With r2SCAN shifted to the HSE06 gap, we obtain for Hf2ON2 (P1) an absorption threshold for vertical transitions at α = 1 μm⁻¹ of 3.81 eV, a computed absorption onset energy minus bandgap of 0.53 eV, an absorption threshold for vertical transitions at α = 10 μm⁻¹ of 4.28 eV, an α_direct at λ = 589 nm of 0.00 per μm and a limiting efficiency of a 0.5-micrometre-thick solar cell based on the direct absorption spectrum of 0.6 %.
Calculations on Al1 Cl4 (C2/m, #12) with r2SCAN+rVV10 shifted to the HSE06 gap yield an absorption threshold for vertical transitions at α = 1 μm⁻¹ of 4.98 eV, a computed absorption onset energy minus bandgap of 0.87 eV, an absorption threshold for vertical transitions at α = 10 μm⁻¹ of 7.98 eV, an α_direct at λ = 589 nm of 0.00 per μm and a limiting efficiency of a 0.5-micrometre-thick solar cell based on the direct absorption spectrum of 0.0 %.
Calculations on C4H12AuN (P4/nmm, #129) with r2SCAN+rVV10 shifted to the HSE06 gap yield an absorption threshold for vertical transitions at α = 1 μm⁻¹ of 3.89 eV, a computed absorption onset energy minus bandgap of 0.07 eV, an absorption threshold for vertical transitions at α = 10 μm⁻¹ of 4.12 eV, an α_direct at λ = 589 nm of 0.00 per μm and a limiting efficiency of a 0.5-micrometre-thick solar cell based on the direct absorption spectrum of 0.1 %.
Calculations on LiFe2P3O10 (P21/m) with r2SCAN+U shifted to the HSE06 gap yield an absorption threshold for vertical transitions at α = 1 μm⁻¹ of 4.34 eV, a computed absorption onset energy minus bandgap of 0.32 eV, an absorption threshold for vertical transitions at α = 10 μm⁻¹ of 7.30 eV, an α_direct at λ = 589 nm of 0.00 per μm and a limiting efficiency of a 0.5-micrometre-thick solar cell based on the direct absorption spectrum of 0.0 %.
Calculations on Cl8 In2 K1 Tl1 (I-4, #82) with r2SCAN+rVV10 shifted to the HSE06 gap yield an absorption threshold for vertical transitions at α = 1 μm⁻¹ of 4.71 eV, a computed absorption onset energy minus bandgap of 0.09 eV, an absorption threshold for vertical transitions at α = 10 μm⁻¹ of 4.73 eV, an α_direct at λ = 589 nm of 0.00 per μm and a limiting efficiency of a 0.5-micrometre-thick solar cell based on the direct absorption spectrum of 0.0 %.
With r2SCAN shifted to the HSE06 gap with spin–orbit coupling, we obtain for Ag1 Bi1 Mo2 O8 (I-4m2, #119) an absorption threshold for vertical transitions at α = 1 μm⁻¹ of 3.08 eV, a computed absorption onset energy minus bandgap of 0.09 eV, an absorption threshold for vertical transitions at α = 10 μm⁻¹ of 4.79 eV, an α_direct at λ = 589 nm of 0.00 per μm and a limiting efficiency of a 0.5-micrometre-thick solar cell based on the direct absorption spectrum of 3.4 %.
Calculations on Ba2 Nb6 O21 Te2 (C2/m, #12) with r2SCAN shifted to the HSE06 gap yield an absorption threshold for vertical transitions at α = 1 μm⁻¹ of 4.09 eV, a computed absorption onset energy minus bandgap of 0.40 eV, an absorption threshold for vertical transitions at α = 10 μm⁻¹ of 4.49 eV, an α_direct at λ = 589 nm of 0.00 per μm and a limiting efficiency of a 0.5-micrometre-thick solar cell based on the direct absorption spectrum of 0.0 %.
Calculations on Bi2 Co1 O6 Ti1 (P21/c, #14) with r2SCAN+U shifted to the HSE06 gap yield an absorption threshold for vertical transitions at α = 1 μm⁻¹ of 3.44 eV, a computed absorption onset energy minus bandgap of 0.28 eV, an absorption threshold for vertical transitions at α = 10 μm⁻¹ of 3.70 eV, an α_direct at λ = 589 nm of 0.00 per μm and a limiting efficiency of a 0.5-micrometre-thick solar cell based on the direct absorption spectrum of 1.6 %.
Calculations on I4 In1 Rb1 (R3c, #161) with r2SCAN+rVV10 shifted to the HSE06 gap yield an absorption threshold for vertical transitions at α = 1 μm⁻¹ of 3.48 eV, a computed absorption onset energy minus bandgap of 0.01 eV, an absorption threshold for vertical transitions at α = 10 μm⁻¹ of 3.70 eV, an α_direct at λ = 589 nm of 0.00 per μm and a limiting efficiency of a 0.5-micrometre-thick solar cell based on the direct absorption spectrum of 1.3 %.
Calculations on Cs2 F12 Li1 Ti3 (R-3m, #166) with r2SCAN+U shifted to the HSE06 gap yield an absorption threshold for vertical transitions at α = 1 μm⁻¹ of 3.52 eV, a computed absorption onset energy minus bandgap of 0.21 eV, an absorption threshold for vertical transitions at α = 10 μm⁻¹ of 7.97 eV, an α_direct at λ = 589 nm of 0.00 per μm and a limiting efficiency of a 0.5-micrometre-thick solar cell based on the direct absorption spectrum of 1.0 %.
With r2SCAN+rVV10 shifted to the HSE06 gap, we obtain for C10H10Cl2Cr2N2O6 (P21/c, #14) an absorption threshold for vertical transitions at α = 1 μm⁻¹ of 3.94 eV, a computed absorption onset energy minus bandgap of 0.05 eV, an absorption threshold for vertical transitions at α = 10 μm⁻¹ of 4.28 eV, an α_direct at λ = 589 nm of 0.00 per μm and a limiting efficiency of a 0.5-micrometre-thick solar cell based on the direct absorption spectrum of 0.0 %.
With r2SCAN shifted to the HSE06 gap, we obtain for monoclinic Gd2WO6 an absorption threshold for vertical transitions at α = 1 μm⁻¹ of 4.60 eV, a computed absorption onset energy minus bandgap of 0.49 eV, an absorption threshold for vertical transitions at α = 10 μm⁻¹ of 5.09 eV, an α_direct at λ = 589 nm of 0.00 per μm and a limiting efficiency of a 0.5-micrometre-thick solar cell based on the direct absorption spectrum of 0.0 %.
Calculations on V4O3F9 (P1) with r2SCAN+U shifted to the HSE06 gap yield an absorption threshold for vertical transitions at α = 1 μm⁻¹ of 2.91 eV, a computed absorption onset energy minus bandgap of 0.30 eV, an absorption threshold for vertical transitions at α = 10 μm⁻¹ of 3.07 eV, an α_direct at λ = 589 nm of 0.00 per μm and a limiting efficiency of a 0.5-micrometre-thick solar cell based on the direct absorption spectrum of 5.2 %.
With r2SCAN+rVV10 shifted to the HSE06 gap, we obtain for C16H22Ce2O14P4 (P-1) an absorption threshold for vertical transitions at α = 1 μm⁻¹ of 5.97 eV, a computed absorption onset energy minus bandgap of 2.14 eV, an absorption threshold for vertical transitions at α = 10 μm⁻¹ of 6.91 eV, an α_direct at λ = 589 nm of 0.00 per μm and a limiting efficiency of a 0.5-micrometre-thick solar cell based on the direct absorption spectrum of 0.0 %.
With r2SCAN shifted to the HSE06 gap, we obtain for Nb1 O6 Sc1 Sr2 (C2/m, #12) an absorption threshold for vertical transitions at α = 1 μm⁻¹ of 4.77 eV, a computed absorption onset energy minus bandgap of 0.27 eV, an absorption threshold for vertical transitions at α = 10 μm⁻¹ of 5.01 eV, an α_direct at λ = 589 nm of 0.00 per μm and a limiting efficiency of a 0.5-micrometre-thick solar cell based on the direct absorption spectrum of 0.0 %.
With r2SCAN+U shifted to the HSE06 gap, we obtain for Cr3 Na4 O8 V1 (R-3m, #166) an absorption threshold for vertical transitions at α = 1 μm⁻¹ of 3.04 eV, a computed absorption onset energy minus bandgap of 0.12 eV, an absorption threshold for vertical transitions at α = 10 μm⁻¹ of 5.03 eV, an α_direct at λ = 589 nm of 0.00 per μm and a limiting efficiency of a 0.5-micrometre-thick solar cell based on the direct absorption spectrum of 1.2 %.
Calculations on C4H8ClLiO2 (P212121, #19) with r2SCAN+rVV10 shifted to the HSE06 gap yield an absorption threshold for vertical transitions at α = 1 μm⁻¹ of 7.20 eV, a computed absorption onset energy minus bandgap of 0.13 eV, an absorption threshold for vertical transitions at α = 10 μm⁻¹ of 7.76 eV, an α_direct at λ = 589 nm of 0.00 per μm and a limiting efficiency of a 0.5-micrometre-thick solar cell based on the direct absorption spectrum of 0.0 %.
Calculations on C2 K1 O6 Pr1 (C2/c, #15) with r2SCAN shifted to the HSE06 gap (remark: 4f levels left out) yield an absorption threshold for vertical transitions at α = 1 μm⁻¹ of 6.82 eV, a computed absorption onset energy minus bandgap of 0.80 eV, an absorption threshold for vertical transitions at α = 10 μm⁻¹ of 7.43 eV, an α_direct at λ = 589 nm of 0.00 per μm and a limiting efficiency of a 0.5-micrometre-thick solar cell based on the direct absorption spectrum of 0.0 %.
With r2SCAN+rVV10 shifted to the HSE06 gap, we obtain for C9H13NO6S (P21, #4) an absorption threshold for vertical transitions at α = 1 μm⁻¹ of 5.36 eV, a computed absorption onset energy minus bandgap of 0.02 eV, an absorption threshold for vertical transitions at α = 10 μm⁻¹ of 5.38 eV, an α_direct at λ = 589 nm of 0.00 per μm and a limiting efficiency of a 0.5-micrometre-thick solar cell based on the direct absorption spectrum of 0.0 %.
With r2SCAN shifted to the HSE06 gap, we obtain for Ca2GaTaO6 (C2/m) an absorption threshold for vertical transitions at α = 1 μm⁻¹ of 6.16 eV, a computed absorption onset energy minus bandgap of 0.44 eV, an absorption threshold for vertical transitions at α = 10 μm⁻¹ of 6.35 eV, an α_direct at λ = 589 nm of 0.00 per μm and a limiting efficiency of a 0.5-micrometre-thick solar cell based on the direct absorption spectrum of 0.0 %.
Calculations on F2 Fr3 I1 (Immm, #71) with r2SCAN+rVV10 shifted to the HSE06 gap yield an absorption threshold for vertical transitions at α = 1 μm⁻¹ of 4.82 eV, a computed absorption onset energy minus bandgap of 0.09 eV, an absorption threshold for vertical transitions at α = 10 μm⁻¹ of 5.80 eV, an α_direct at λ = 589 nm of 0.00 per μm and a limiting efficiency of a 0.5-micrometre-thick solar cell based on the direct absorption spectrum of 0.0 %.
Calculations on Bi1 Fe1 O3 (R3m, #160) with r2SCAN+U shifted to the HSE06 gap yield an absorption threshold for vertical transitions at α = 1 μm⁻¹ of 3.89 eV, a computed absorption onset energy minus bandgap of 0.27 eV, an absorption threshold for vertical transitions at α = 10 μm⁻¹ of 4.13 eV, an α_direct at λ = 589 nm of 0.00 per μm and a limiting efficiency of a 0.5-micrometre-thick solar cell based on the direct absorption spectrum of 0.2 %.
With r2SCAN shifted to the HSE06 gap, we obtain for Cr2 Na2 O7 (P-1, #2) an absorption threshold for vertical transitions at α = 1 μm⁻¹ of 4.11 eV, a computed absorption onset energy minus bandgap of 0.07 eV, an absorption threshold for vertical transitions at α = 10 μm⁻¹ of 4.20 eV, an α_direct at λ = 589 nm of 0.00 per μm and a limiting efficiency of a 0.5-micrometre-thick solar cell based on the direct absorption spectrum of 0.0 %.
Calculations on Br3 Mo1 (P63/mcm, #193) with r2SCAN+U+rVV10 shifted to the HSE06 gap yield an absorption threshold for vertical transitions at α = 1 μm⁻¹ of 3.22 eV, a computed absorption onset energy minus bandgap of 0.10 eV, an absorption threshold for vertical transitions at α = 10 μm⁻¹ of 3.41 eV, an α_direct at λ = 589 nm of 0.00 per μm and a limiting efficiency of a 0.5-micrometre-thick solar cell based on the direct absorption spectrum of 2.6 %.